Computed values

Q: What does HSE06+D3 give for PbSnTeSe (R3m, no. 160)?
A: The computed least direct gap is 0.34 eV, the density is 7.61 g/cm³ and the energy above competing phases is 29 meV/atom.

Q: What does r²SCAN+rVV10 give for Gd4Te7 (P2, no. 3) (temperature: 300) (remark: without scattering by spins)?
A: The lattice thermal conductivity in its best direction at 300 K by the Boltzmann equation in r2SCAN is 1.88 W/(m K), the mean lattice thermal conductivity with one isotope of each element at 300 K by the Boltzmann equation in r2SCAN is 1.42 W/(m K), the lattice thermal conductivity along a at 300 K by the Boltzmann equation in r2SCAN is 1.83 W/(m K), the lattice thermal conductivity along b at 300 K by the Boltzmann equation in r2SCAN is 1.11 W/(m K) and the lattice thermal conductivity along c at 300 K by the Boltzmann equation in r2SCAN is 1.27 W/(m K).

Q: What does r2SCAN meta-GGA give for Mg2ZnTe3 (Cmc21, no. 36) (temperature: 300)?
A: The lattice thermal conductivity along c at 300 K by the Boltzmann equation in r2SCAN is 10.61 W/(m K).

Q: What does r²SCAN+rVV10 give for Na3Cd4 (Immm, no. 71)?
A: The volume is 23.6 Å³/atom.

Q: What does r²SCAN+rVV10 give for Li2B3O4F3 (P212121, no. 19)?
A: The magnetic moment is 0.00 μB/atom.

Task: estimate the r2SCAN meta-GGA result for CdSnGeAsP(01-1) (P1, no. 1) (remark: may be polar).
Answer: surface energy 0.71 J/m2

Q: What does Boltzmann equation in r²SCAN give for La3YO6 (Ia-3, no. 206) (temperature: 300)?
A: The mean lattice thermal conductivity in r2SCAN at 300 K is 6.44 W/(m K), the lattice thermal conductivity in its worst direction at 300 K by the Boltzmann equation in r2SCAN is 6.44 W/(m K), the ratio of the best direction's lattice thermal conductivity to the worst's at 300 K by the Boltzmann equation in r2SCAN is 1.00, the mean width of the phonons, as a share of their frequency, at 300 K by the Boltzmann equation in r2SCAN is 2.12 % and the share of the lattice thermal conductivity that is tunnelling between modes at 300 K by the Boltzmann equation in r2SCAN is 9.40 %.

Task: estimate the Boltzmann equation in r²SCAN+U result for Mn5O8 (C2/m, no. 12) (remark: without scattering by spins).
Answer: ratio of the best direction's lattice thermal conductivity to the worst's at 300 K by the Boltzmann equation in r2SCAN+U 1.71, lattice thermal conductivity in its worst direction at 300 K by the Boltzmann equation in r2SCAN+U 9.61 W/(m K), mean lattice thermal conductivity at 300 K by the Boltzmann equation in r2SCAN+U 13.74 W/(m K) and mean lattice thermal conductivity in r2SCAN+U at 300 K in grains of 20 nm 4.85 W/(m K)